| crystal | symmetry | case | functional | remark | result |
|---|---|---|---|---|---|
| hexagonal gallium(III) nitride | - | Rh interstitial defect, M_tot = 1 μ_B at q = +2, M_tot = 2 μ_B at q = +1 | r²SCAN | from an extrapolated curve; such barriers missed their lab check, and real ones can be far lower | Eb,p (classical, CC diagram, q = +1 before capture) 0.03 eV |
| InGaZnO4 | P2/m | N on O's site next to a vacancy of O, with its cations ordered, on the O site with 2 Ga + 2 Zn neighbours at a mean 2.03 Å and the O site with 3 In + 1 Zn neighbours at a mean 2.12 Å, net spin 0 μB at charge +3 and 1 μB at charge +2 | DD-r2SCAN | one charge is never the lowest (negative U); a lower electronic state was found; the pair isn't bound at some charges; one vibration describes it poorly; from an extrapolated curve; such barriers missed their lab check, and real ones can be far lower | height of the crossing point above the initial-state minimum in the configuration coordinate diagram, electron capture at q = +3 0.62 eV |
| baddeleyite-type hafnium dioxide | - | pair made of a F interstitial defect and a H interstitial defect, spin state with total moment 1 μB for defect charge -1 and 0 μB for defect charge -2, metastable form of the defect at charge -1 | HISS | one charge is never the lowest (negative U); the pair isn't bound at some charges; such barriers missed their lab check, and real ones can be far lower | height of the crossing point above the initial-state minimum in the configuration coordinate diagram, electron capture at q = -1 0.12 eV; non-radiative electron-capture barrier by Marcus theory, starting from charge state -1 0.17 eV |
| β-trisilicon tetranitride | - | pair made of a B atom occupying a Si lattice site and a H interstitial defect, spin state with total moment 0 μB for defect charge 0 and 1 μB for defect charge -1, metastable form of the defect at charge -1 | r²SCAN | it has rearranged away from the named sites; one charge is never the lowest (negative U); one vibration describes it poorly; from an extrapolated curve; such barriers missed their lab check, and real ones can be far lower | height of the crossing point above the initial-state minimum in the configuration coordinate diagram, electron capture at q = 0 0.25 eV; non-radiative electron-capture barrier by Marcus theory, starting from charge state 0 0.11 eV; Marcus barrier for hole capture in charge state -1 1.92 eV |
| alpha-quartz silicon dioxide | - | Pd atom occupying a Si lattice site, spin state with total moment 1 μB for defect charge -1 and 0 μB for defect charge -2, metastable form of the defect at charge -1 | HSE | a lower state was found; such barriers missed their lab check, and real ones can be far lower | height of the crossing point above the initial-state minimum in the configuration coordinate diagram, electron capture at q = -1 0.88 eV; non-radiative electron-capture barrier by Marcus theory, starting from charge state -1 0.58 eV |
| diamond cubic Si | Fd-3m | Sb on Si's site next to interstitial Cl, net spin 0 μB at charge +2 and 1 μB at charge +1 | r²SCAN | one charge is never the lowest (negative U); the pair isn't bound at some charges; such barriers missed their lab check, and real ones can be far lower | Eb,p (classical, CC diagram, q = +1 before capture) 0.03 eV |